{"compound": "heavily phosphorus-doped germanium (Fd-3m, 3.12% of sites substituted, 1.4×10²¹ cm⁻³)", "system": "neutral dopants arranged periodically, fixed undoped r2SCAN cell, without spin-orbit interaction, Ec evaluated at L", "method": "TASK on r2SCAN geometries", "remark": "the same calculation in HSE06 missed its lab check", "rise of the absorption edge (undoped host with as many electrons in rigid bands) [eV]": 0.694, "optical effective mass (undoped host with as many electrons in rigid bands) [m_e]": 0.194, "unscreened plasma energy (undoped host with as many electrons in rigid bands) [eV]": 3.11}